DFT results

1. C5 Ni3 Sr4 (C2/m, monoclinic): r2SCAN nearest neighbours (C–C) 1.29 Å, nearest neighbours (Ni–C) 1.81 Å, nearest neighbours (Sr–C) 2.71 Å
2. C10H11BrClNO3 (P2_1, monoclinic): r2SCAN+rVV10 shifted to the HSE06 gap refractive index at 589 nm (at 35° from a) 1.60, refractive index at 589 nm (along b) 1.80, refractive index at 589 nm (at 33° from c) 1.90
3. Ge1 O8 Sr1 V2 (C2/m, monoclinic): r2SCAN shifted to the HSE06 gap refractive index at 589 nm (along a) 1.96, refractive index at 589 nm (along b) 1.98, refractive index at 589 nm (perpendicular to the ab plane) 2.05
4. Cu1 La4 (I4/m, tetragonal): r2SCAN states at the Fermi level 1.00 per eV per atom
5. Al1 Pd6 Y12 (Im-3, cubic): r2SCAN wavelength (dip in reflectance) 510 nm, reflectance (dip in reflectance) 50 %
6. H2 N3 Ti5 (R-3m, rhombohedral): r2SCAN absorption of a small sphere in water (400 to 700 nm) 17 μm²/μm³, absorption of a small sphere in water (700 to 1350 nm) 4.5 μm²/μm³
7. As4 Hf1 Ni2 Pd2 Ti1 Zr1 (Pm, monoclinic): r2SCAN elastic constant (C46) -0.5 GPa
8. Al1 Cr1 V6 (Pm-3, cubic): r2SCAN net magnetic moment 0.03 μB/atom
9. Sr2TiPd3Sb4 (P-4m2): r2SCAN formation energy -0.82 eV/atom
10. NaIn(CO3)2 (R-3): HSE06 calculated least direct gap 6.37 eV, calculated band gap with spin-orbit coupling 5.47 eV
11. Au5 Nb1 Pd6 (Cmmm, orthorhombic): r2SCAN resistivity times mean free path along worst axis 23.8 ×10⁻¹⁶ Ω m²
12. Pt3 Rh3 Ti2 (Pmmm, orthorhombic): r2SCAN volume 14.4 Å³/atom